Relaxed structures from a DFT study of RuO3 adsorbed on Al/Ru-terminated RuAl(110)

They can include metastable forms and reference structures, such as a clean host or a free molecule. Learned potentials proposed many of the starting structures, and made any amorphous part.

A slab (Al32O3Ru33), relaxed in rev-vdW-DF2 with the first 32 atoms held:
68
Lattice="10.3674 0 0 -3.4558 9.7744 0 0 0 22.5" pbc="T T F"
Ru 0.864 1.222 6
Al 3.456 1.222 6
Ru 6.048 1.222 6
Al 8.639 1.222 6
Al 0 3.665 6
Ru 2.592 3.665 6
Al 5.184 3.665 6
Ru 7.776 3.665 6
Ru -0.864 6.109 6
Al 1.728 6.109 6
Ru 4.32 6.109 6
Al 6.912 6.109 6
Al -1.728 8.553 6
Ru 0.864 8.553 6
Al 3.456 8.553 6
Ru 6.048 8.553 6
Al 0 0 8.116
Ru 2.592 0 8.116
Al 5.184 0 8.116
Ru 7.776 0 8.116
Ru -0.864 2.444 8.116
Al 1.728 2.444 8.116
Ru 4.32 2.444 8.116
Al 6.912 2.444 8.116
Al -1.728 4.887 8.116
Ru 0.864 4.887 8.116
Al 3.456 4.887 8.116
Ru 6.048 4.887 8.116
Ru -2.592 7.331 8.116
Al 0 7.331 8.116
Ru 2.592 7.331 8.116
Al 5.184 7.331 8.116
Al 3.456 1.222 10.179
Ru 6.036 1.212 10.212
Al 8.624 1.231 10.196
Al -0.011 3.673 10.21
Al 5.198 3.672 10.182
Ru 7.783 3.664 10.208
Ru -0.86 6.102 10.208
Al 1.714 6.12 10.196
Ru 4.312 6.096 10.234
Al 6.907 6.112 10.216
Al -1.729 8.537 10.182
Al 3.476 8.539 10.213
Ru 0.869 8.567 10.212
Ru 6.058 8.564 10.234
Ru 0.84 1.2 10.267
Ru 2.604 3.695 10.267
Al 1.843 2.362 12.184
Ru 7.845 0.005 12.263
Ru 4.466 2.363 12.324
Al 6.968 2.446 12.309
Ru 5.989 4.847 12.297
Al 8.537 4.959 12.324
Al 0.017 7.277 12.309
Ru 2.61 7.263 12.263
Ru -2.573 7.4 12.297
Ru -0.739 9.663 12.324
Al 1.883 9.665 12.314
Ru 9.46 2.521 12.378
Ru 0.776 4.902 12.378
Al 5.208 7.314 12.389
Al 0.068 0.034 12.528
Al 3.446 4.811 12.528
O 2.972 1.564 13.414
O -0.061 1.379 13.87
O 2.136 4.485 13.87
Ru 0.731 3.149 14.148

A slab (Al32O3Ru33), relaxed in rev-vdW-DF2 with the first 32 atoms held:
68
Lattice="10.3674 0 0 -3.4558 9.7744 0 0 0 22.5" pbc="T T F"
Ru 0.864 1.222 6
Al 3.456 1.222 6
Ru 6.048 1.222 6
Al 8.639 1.222 6
Al 0 3.665 6
Ru 2.592 3.665 6
Al 5.184 3.665 6
Ru 7.776 3.665 6
Ru -0.864 6.109 6
Al 1.728 6.109 6
Ru 4.32 6.109 6
Al 6.912 6.109 6
Al -1.728 8.553 6
Ru 0.864 8.553 6
Al 3.456 8.553 6
Ru 6.048 8.553 6
Al 0 0 8.116
Ru 2.592 0 8.116
Al 5.184 0 8.116
Ru 7.776 0 8.116
Ru -0.864 2.444 8.116
Al 1.728 2.444 8.116
Ru 4.32 2.444 8.116
Al 6.912 2.444 8.116
Al -1.728 4.887 8.116
Ru 0.864 4.887 8.116
Al 3.456 4.887 8.116
Ru 6.048 4.887 8.116
Ru -2.592 7.331 8.116
Al 0 7.331 8.116
Ru 2.592 7.331 8.116
Al 5.184 7.331 8.116
Al 3.469 1.228 10.16
Ru 6.053 1.224 10.222
Al 8.652 1.213 10.172
Al 0.009 3.668 10.19
Ru 2.586 3.667 10.233
Al 5.179 3.669 10.207
Ru 7.775 3.66 10.222
Ru -0.866 6.104 10.224
Al 1.727 6.11 10.212
Ru 4.316 6.114 10.233
Al 6.91 6.095 10.16
Al -1.719 8.546 10.212
Al 3.456 8.543 10.19
Ru 0.868 8.556 10.224
Ru 0.879 1.22 10.265
Ru 6.054 8.539 10.265
Ru 7.629 0.117 12.247
Ru 9.344 2.543 12.247
Al 5.124 0 12.346
Ru 4.196 2.447 12.267
Ru 0.878 4.832 12.297
Al -1.748 4.944 12.346
Ru 6.002 5.003 12.267
Ru -2.537 7.299 12.303
Ru 2.648 7.335 12.298
Ru -0.816 9.734 12.303
Al 10.178 0.134 12.413
Al 6.756 2.554 12.383
Al 3.448 4.892 12.401
Al 0.048 7.297 12.351
Al 1.607 2.374 12.508
Al 5.209 7.468 12.508
O 1.117 0.821 13.601
O 6.51 8.447 13.601
Ru -1.85 8.639 14.306
O -0.993 8.033 15.605

A slab (Al32O3Ru33), relaxed in rev-vdW-DF2 with the first 32 atoms held:
68
Lattice="10.3674 0 0 -3.4558 9.7744 0 0 0 22.5" pbc="T T F"
Ru 0.864 1.222 6
Al 3.456 1.222 6
Ru 6.048 1.222 6
Al 8.639 1.222 6
Al 0 3.665 6
Ru 2.592 3.665 6
Al 5.184 3.665 6
Ru 7.776 3.665 6
Ru -0.864 6.109 6
Al 1.728 6.109 6
Ru 4.32 6.109 6
Al 6.912 6.109 6
Al -1.728 8.553 6
Ru 0.864 8.553 6
Al 3.456 8.553 6
Ru 6.048 8.553 6
Al 0 0 8.116
Ru 2.592 0 8.116
Al 5.184 0 8.116
Ru 7.776 0 8.116
Ru -0.864 2.444 8.116
Al 1.728 2.444 8.116
Ru 4.32 2.444 8.116
Al 6.912 2.444 8.116
Al -1.728 4.887 8.116
Ru 0.864 4.887 8.116
Al 3.456 4.887 8.116
Ru 6.048 4.887 8.116
Ru -2.592 7.331 8.116
Al 0 7.331 8.116
Ru 2.592 7.331 8.116
Al 5.184 7.331 8.116
Ru 0.879 1.217 10.218
Al 3.463 1.228 10.217
Ru 6.053 1.23 10.184
Al 8.64 1.223 10.226
Al 0.011 3.659 10.218
Ru 2.591 3.672 10.21
Al 5.184 3.666 10.226
Ru 7.775 3.664 10.191
Ru -0.877 6.09 10.186
Al 1.736 6.103 10.224
Ru 4.31 6.121 10.218
Al 6.903 6.117 10.218
Al -1.736 8.558 10.224
Al 3.46 8.561 10.217
Ru 6.055 8.554 10.21
Ru 0.856 8.541 10.257
Al -0.114 7.17 12.205
Al 5.251 0.095 12.268
Al 10.321 0.067 12.3
Al 1.721 2.43 12.336
Ru 4.29 2.447 12.315
Al 6.911 2.442 12.332
Ru -0.863 2.481 12.3
Al 3.535 4.866 12.3
Ru 6.083 4.899 12.3
Al 8.63 4.874 12.297
Al 5.174 7.319 12.336
Ru 4.333 9.747 12.315
Ru 2.612 0.019 12.422
Ru 0.927 4.852 12.36
Ru 2.604 7.356 12.422
Ru 7.722 7.379 12.36
O 1.109 6.674 13.608
O -0.989 8.157 13.608
Ru 0.903 8.608 14.236
O 1.467 9.404 15.599

A slab (Al32O3Ru33), relaxed in rev-vdW-DF2 with the first 32 atoms held:
68
Lattice="10.3674 0 0 -3.4558 9.7744 0 0 0 22.5" pbc="T T F"
Ru 0.864 1.222 6
Al 3.456 1.222 6
Ru 6.048 1.222 6
Al 8.639 1.222 6
Al 0 3.665 6
Ru 2.592 3.665 6
Al 5.184 3.665 6
Ru 7.776 3.665 6
Ru -0.864 6.109 6
Al 1.728 6.109 6
Ru 4.32 6.109 6
Al 6.912 6.109 6
Al -1.728 8.553 6
Ru 0.864 8.553 6
Al 3.456 8.553 6
Ru 6.048 8.553 6
Al 0 0 8.116
Ru 2.592 0 8.116
Al 5.184 0 8.116
Ru 7.776 0 8.116
Ru -0.864 2.444 8.116
Al 1.728 2.444 8.116
Ru 4.32 2.444 8.116
Al 6.912 2.444 8.116
Al -1.728 4.887 8.116
Ru 0.864 4.887 8.116
Al 3.456 4.887 8.116
Ru 6.048 4.887 8.116
Ru -2.592 7.331 8.116
Al 0 7.331 8.116
Ru 2.592 7.331 8.116
Al 5.184 7.331 8.116
Ru 0.863 1.223 10.202
Al 3.452 1.214 10.207
Ru 6.059 1.216 10.23
Al 8.626 1.22 10.223
Al 0.021 3.662 10.222
Ru 2.615 3.675 10.237
Al 5.208 3.66 10.211
Ru 7.793 3.663 10.213
Ru -0.874 6.104 10.207
Al 1.706 6.105 10.201
Ru 4.285 6.083 10.243
Al 6.922 6.095 10.211
Al -1.719 8.54 10.224
Ru 0.873 8.543 10.216
Al 3.44 8.567 10.236
Ru 6.065 8.586 10.174
Al 5.225 7.404 12.049
Ru 2.559 0.001 12.302
Al 5.118 0.011 12.303
Ru 4.323 2.449 12.286
Ru 9.504 2.398 12.293
Al 6.919 2.465 12.339
Al -1.646 4.827 12.306
Ru 0.874 4.909 12.289
Al -0.042 7.344 12.31
Al 6.907 9.757 12.321
Al 1.723 2.451 12.355
Ru 6.118 4.865 12.363
Ru 2.51 7.319 12.388
Ru 7.774 7.269 12.384
Ru 7.729 0.041 12.534
Al 3.53 4.852 12.512
O 6.021 6.579 13.531
O 3.273 6.1 13.873
Ru 4.298 7.789 14.174
O 4.038 9.545 14.51

A slab (Al32O3Ru33), relaxed in rev-vdW-DF2 with the first 32 atoms held:
68
Lattice="10.3674 0 0 -3.4558 9.7744 0 0 0 22.5" pbc="T T F"
Ru 0.864 1.222 6
Al 3.456 1.222 6
Ru 6.048 1.222 6
Al 8.639 1.222 6
Al 0 3.665 6
Ru 2.592 3.665 6
Al 5.184 3.665 6
Ru 7.776 3.665 6
Ru -0.864 6.109 6
Al 1.728 6.109 6
Ru 4.32 6.109 6
Al 6.912 6.109 6
Al -1.728 8.553 6
Ru 0.864 8.553 6
Al 3.456 8.553 6
Ru 6.048 8.553 6
Al 0 0 8.116
Ru 2.592 0 8.116
Al 5.184 0 8.116
Ru 7.776 0 8.116
Ru -0.864 2.444 8.116
Al 1.728 2.444 8.116
Ru 4.32 2.444 8.116
Al 6.912 2.444 8.116
Al -1.728 4.887 8.116
Ru 0.864 4.887 8.116
Al 3.456 4.887 8.116
Ru 6.048 4.887 8.116
Ru -2.592 7.331 8.116
Al 0 7.331 8.116
Ru 2.592 7.331 8.116
Al 5.184 7.331 8.116
Ru 0.872 1.219 10.21
Al 3.474 1.238 10.202
Ru 6.062 1.212 10.194
Al 8.654 1.229 10.222
Al 5.175 3.642 10.202
Al -0.01 3.652 10.211
Ru 2.569 3.681 10.21
Ru 7.768 3.666 10.2
Al 1.738 6.122 10.211
Ru 4.325 6.102 10.21
Al 6.902 6.131 10.218
Al 3.454 8.537 10.222
Al -1.752 8.554 10.219
Ru 0.861 8.56 10.2
Ru 6.05 8.551 10.232
Ru -0.864 6.109 10.275
Ru 7.774 0.002 12.293
Al -0.017 0.064 12.323
Ru 2.583 0.057 12.274
Al 1.819 2.436 12.3
Ru 4.372 2.405 12.321
Al 6.938 2.428 12.324
Al 3.493 4.802 12.3
Al 8.486 4.842 12.27
Ru 5.99 4.878 12.273
Al 5.118 7.326 12.324
Al -0.007 7.49 12.268
Al 1.753 9.754 12.325
Ru -0.785 2.481 12.383
Ru 0.931 4.84 12.401
Ru 2.582 7.243 12.383
Ru 7.659 7.413 12.55
O -0.619 4.177 13.633
O 1.042 6.521 13.633
Ru -1.019 6.223 14.095
O -2.458 7.236 14.49
